Rb2V2Br5Cl in Amm2; DFT-LDA (remark: not the ground state; doubtful: it includes the strain energy of another functional's geometry); mixing energy relative to RbVBr3 and RbVCl3 in the P63/mmc structure 9.829 meV per atom
V2Rb2Br3Cl3 in Pm; HSE (remark: not the ground state; doubtful: it includes the strain energy of another functional's geometry); mixing energy relative to RbVBr3 and RbVCl3 in the P63/mmc structure -39.68 meV per atom